First-principles data

PBEsol run on polar orthorhombic (Pca21) ZrO2 with Mg on 3.12% of the cation sites and compensating vacancies on 1.56% of the O sites, (001) film at -2% biaxial strain, one quasi-random Zr31MgO63 cell, single domain, axis 1 the long one and 3 along the polarization as counted from fluorite (remark: not checked against measurements; functionals disagree widely) finished: piezoelectric strain coefficient d33,f of a clamped thin film, normal to the film plane = -1.71 pm/V
r2SCAN run on Y-substituted wurtzite GaN (8.33% cation-site substitution), (0001) thin film under +3% biaxial strain, one quasirandom Ga44Y4N48 supercell, monodomain state (remark: the same calculation in r2SCAN+rVV10 missed its lab check) finished: piezoelectric strain coefficient d33,f of a clamped thin film, normal to the film plane = 5.12 pm/V
r2SCAN+rVV10 run on Hf0.5Zr0.5O2:Sc (Pca2₁, 12.5% cation-site substitution, 3.12% of O sites vacant for charge balance), Hf14Zr14Sc4O62 SQS (one configuration), (111) film, in-plane strain 0% biaxial, single domain, long axis labelled 1, polarization axis labelled 3 with its sense taken from the fluorite parent (remark: not checked against measurements; functionals disagree widely) finished: piezoelectric strain coefficient d33,f of a clamped thin film, normal to the film plane = 1.74 pm/V
LDA run on La-substituted wurtzite Al0.67Sc0.33N (8.33% cation-site substitution), (0001) thin film under +3% biaxial strain, one quasirandom Al28Sc16La4N48 supercell, monodomain state (remark: the same calculation in r2SCAN+rVV10 missed its lab check) finished: piezoelectric strain coefficient d33,f of a clamped thin film, normal to the film plane = 22.03 pm/V
r2SCAN+rVV10 run on Ga-substituted wurtzite Al0.67Sc0.33N (16.7% cation-site substitution), (0001) thin film under -2% biaxial strain, one quasirandom Al24Sc16Ga8N48 supercell, monodomain state (remark: this method missed its lab check) finished: piezoelectric strain coefficient d33,f of a clamped thin film, normal to the film plane = 6.02 pm/V
r2SCAN+rVV10 run on Hf0.5Zr0.5O2:Sr (Pca2₁, 3.12% cation-site substitution, 1.56% of O sites vacant for charge balance), Zr16Hf15SrO63 SQS (one configuration), (001) film, in-plane strain -3% biaxial, single domain, long axis labelled 1, polarization axis labelled 3 with its sense taken from the fluorite parent (remark: not checked against measurements; functionals disagree widely) finished: piezoelectric strain coefficient d33,f of a clamped thin film, normal to the film plane = -1.71 pm/V
r2SCAN run on Ti-substituted Pca2₁ Hf0.5Zr0.5O2, 6.25% of cation sites, Hf15Zr15Ti2O64 SQS (one configuration), (001) film, in-plane strain -3% biaxial, single domain, long axis labelled 1, polarization axis labelled 3 with its sense taken from the fluorite parent (remark: not checked against measurements; functionals disagree widely) finished: piezoelectric strain coefficient d33,f of a clamped thin film, normal to the film plane = -0.60 pm/V
r2SCAN run on Ca-substituted wurtzite ZnO (8.33% cation-site substitution), (0001) thin film under -3% biaxial strain, one quasirandom Zn44Ca4O48 supercell, monodomain state (remark: the same calculation in r2SCAN+rVV10 missed its lab check) finished: piezoelectric strain coefficient d33,f of a clamped thin film, normal to the film plane = 3.84 pm/V
LDA run on ZrO2:In (Pca2₁, 6.25% cation-site substitution, 1.56% of O sites vacant for charge balance), Zr30In2O63 SQS (one configuration), (111) film, in-plane strain 0% biaxial, single domain, long axis labelled 1, polarization axis labelled 3 with its sense taken from the fluorite parent (remark: not checked against measurements) finished: piezoelectric strain coefficient d33,f of a clamped thin film, normal to the film plane = -1.53 pm/V
r2SCAN+rVV10 run on Hf0.5Zr0.5O2:Sc (Pca2₁, 6.25% cation-site substitution, 1.56% of O sites vacant for charge balance), Hf15Zr15Sc2O63 SQS (one configuration), (001) film, in-plane strain 0% biaxial, single domain, long axis labelled 1, polarization axis labelled 3 with its sense taken from the fluorite parent (remark: not checked against measurements) finished: piezoelectric strain coefficient d33,f of a clamped thin film, normal to the film plane = -3.36 pm/V
PBEsol run on Mg and Hf co-doped wurtzite GaN (16.7% and 16.7% of cation sites, respectively), (0001) thin film under +2% biaxial strain, one quasirandom Ga32Mg8Hf8N48 supercell, monodomain state (remark: the same calculation in r2SCAN+rVV10 missed its lab check) finished: piezoelectric strain coefficient d33,f of a clamped thin film, normal to the film plane = 11.89 pm/V
LDA run on Si-substituted Pca2₁ HfO2, 6.25% of cation sites, Hf30Si2O64 SQS (one configuration), (111) film, in-plane strain 0% biaxial, single domain, long axis labelled 1, polarization axis labelled 3 with its sense taken from the fluorite parent (remark: not checked against measurements) finished: piezoelectric strain coefficient d33,f of a clamped thin film, normal to the film plane = -0.96 pm/V
PBEsol run on ZrO2:Y (Pca2₁, 6.25% cation-site substitution, 1.56% of O sites vacant for charge balance), Zr30Y2O63 SQS (one configuration), (001) film, in-plane strain +1% biaxial, single domain, long axis labelled 1, polarization axis labelled 3 with its sense taken from the fluorite parent (remark: not checked against measurements) finished: piezoelectric strain coefficient d33,f of a clamped thin film, normal to the film plane = -4.90 pm/V
PBEsol run on HfO2:Be (Pca2₁, 3.12% cation-site substitution, 1.56% of O sites vacant for charge balance), Hf31BeO63 SQS (one configuration), (001) film, in-plane strain 0% biaxial, single domain, long axis labelled 1, polarization axis labelled 3 with its sense taken from the fluorite parent (remark: not checked against measurements) finished: piezoelectric strain coefficient d33,f of a clamped thin film, normal to the film plane = -4.62 pm/V
r2SCAN+rVV10 run on HfO2:Sr (Pca2₁, 3.12% cation-site substitution, 1.56% of O sites vacant for charge balance), Hf31SrO63 SQS (one configuration), (001) film, in-plane strain -1% biaxial, single domain, long axis labelled 1, polarization axis labelled 3 with its sense taken from the fluorite parent (remark: not checked against measurements) finished: piezoelectric strain coefficient d33,f of a clamped thin film, normal to the film plane = -2.83 pm/V
LDA run on HfO2:Ca (Pca2₁, 3.12% cation-site substitution, 1.56% of O sites vacant for charge balance), Hf31CaO63 SQS (one configuration), (111) film, in-plane strain +2% biaxial, single domain, long axis labelled 1, polarization axis labelled 3 with its sense taken from the fluorite parent (remark: not checked against measurements) finished: piezoelectric strain coefficient d33,f of a clamped thin film, normal to the film plane = 0.57 pm/V